A 2D form of TiOCl (titanium(III) oxychloride) was studied in DFT-PBEsol, where its work function equals 5.16 eV.

PbBr2 (Pnma) was studied in rev-vdW-DF2, where its longest distance from Pb to its first shell of neighbours equals 3.060 Å.

Ag1 Al1 Cl6 K2 (Fm$\bar{3}$m, #225) (biaxial ε$_{∥}$ = -0.8%, (001) plane) was studied in DFT-PBE, where its calculated band gap equals 2.13 eV.

Within rev-vdW-DF2, ordered CdScIn$_{0.5}$Ga$_{0.5}$O$_{4}$ (C2/m, #12) (biaxial ε$_{∥}$ = -3%, (010) plane) is found to have a calculated smallest direct gap of 1.744 eV.

Within DFT-PBEsol, Br1 Cd1 Sb1 Sn1 (Pmmn, #59) is found to have a longest distance from Cd to its first shell of neighbours of 2.990 Å.

Within DFT-PBEsol, Cl3 Li2 N3 Na1 Sc3 (Cm, #8) (biaxial ε$_{∥}$ = -1.2%, (010) plane) (remark: doubtful) is found to have a hole mass (harmonic mean over directions) of 4.534 m_e.

Al1 N3 Sc2 (P$\bar{3}$m1, #164) was studied in GW (G0W0 from PBE), where its calculated band gap equals 1.33 eV.

ordered CuGa$_{0.5}$Al$_{0.5}$O$_{2}$ (P$\bar{3}$m1, #164) was studied in DFT-r2SCAN, where its mean electron effective mass equals 0.57 m_e.